Computed values

MACE-MPA-0 (machine-learned potential) gives a neutral O interstitial in Sc5As4Se (Immm) (30-atom cell, from the pure elements) a ΔEf of -2.0 eV.

HSE06 predicts that a neutral B vacancy (site 1 of 2) in InAl2B2As5 (P1) (30-atom cell, from the pure elements) (remark: doubtful: it includes the strain energy of another functional's geometry) has a ΔEf of 2.0 eV.